Simulation summary

We ran r²SCAN on r²SCAN+rVV10 geometries on a C atom (in C12H28HfO4; bonded to H, O and 2 C; C-O 1.41 Å, C-C 1.52 Å; one of 3 alike) of reacted Hf(OiPr)4 (split into C9H21HfO3 (on O) and C3H7O (on Si)) on amorphous SiO₂ surface at a coverage of 4.1 OH per nm² (θ = 0.34 nm⁻²) (remark: one small patch, and a learned potential made the glass; the surface is metastable, as it has a lower form; other products may be lower) and found that its C Bader charge (ground state) is 0.59 e, its Bader charge on core-ionised C, counting the hole's positive charge is -0.51 e, its adsorbate's uptake of Bader electrons in response to core ionisation (overstates the charge transfer) is 0.08 and its highest minus lowest initial-state C 1s core-level shift (CLS) among like atoms is 0.50 eV.
When a C atom (bonded to H, N and C; one of 2 alike) of intact adsorbed pyridine on fluorinated monoclinic HfO2(001), with 7.6 bridging F per nm² (coverage 0.95 per nm²) is calculated with r²SCAN on r²SCAN+rVV10 geometries (remark: one of several forms of this termination; the surface is metastable, as it has a lower form), the C Bader charge (ground state) is 0.40 e, the Bader charge on core-ionised C, counting the hole's positive charge is -0.72 e, the adsorbate's uptake of Bader electrons in response to core ionisation (overstates the charge transfer) is 0.11 and the highest minus lowest initial-state C 1s core-level shift (CLS) among like atoms is 0.12 eV.
We ran r²SCAN on r²SCAN+rVV10 geometries on a C atom (bonded to 3 H and N; one of 8 alike) of intact adsorbed Hf(NMe2)4 on β-Si3N4(10-10) with 4.5 NH2 and 4.5 NH per nm² (coverage 0.76 per nm²) and found that its C Bader charge (ground state) is 0.37 e, its Bader charge on core-ionised C, counting the hole's positive charge is -0.76 e, its adsorbate's uptake of Bader electrons in response to core ionisation (overstates the charge transfer) is 0.09 and its highest minus lowest initial-state C 1s core-level shift (CLS) among like atoms is 0.58 eV.
We ran r²SCAN on r²SCAN+rVV10 geometries on a C atom (in C14H20HfO; bonded to H and 2 C, and to 2 Mo of the surface; one of 3 alike) of reacted Hf(MeCp)2Me(OMe) (rearranged) on bare Mo(110) (coverage 0.65 per nm²) (remark: other products may be lower) and found that its C Bader charge (ground state) is -0.29 e, its Bader charge on core-ionised C, counting the hole's positive charge is -1.21 e, its adsorbate's uptake of Bader electrons in response to core ionisation (overstates the charge transfer) is 0.81 and its highest minus lowest initial-state C 1s core-level shift (CLS) among like atoms is 0.15 eV.
When a C atom (bonded to 3 H and N; C-N 1.44 Å; one of 7 alike) of intact adsorbed Sn(NMe2)4 on clean c-TaN(100) with a distorted structure (θ = 0.65 nm⁻²) is calculated with r²SCAN on r²SCAN+rVV10 geometries (remark: the thin slab distorts; the surface is metastable, as it has a lower form; at best metastable, as a reacted form is lower), the C Bader charge (ground state) is 0.42 e, the Bader charge on core-ionised C, counting the hole's positive charge is -0.76 e, the adsorbate's uptake of Bader electrons in response to core ionisation (overstates the charge transfer) is 0.59 and the highest minus lowest initial-state C 1s core-level shift (CLS) among like atoms is 0.64 eV.